1. AlCl on AlCl-precovered (4.9 nm⁻²) Al/Rh-terminated RhAl(110), in-plane cell area 1.01 nm²: rev-vdW-DF2 d(Al_ads–Rh_surf), shortest 2.36 Å, shortest aluminum-aluminum bond from adsorbate to surface 2.89 Å, d_Al–Cl of the adsorbed species 2.12 Å
2. Al atom adsorbed on the Rh(100) surface: rev-vdW-DF2 d(Al_ads–Rh_surf), shortest 2.46 Å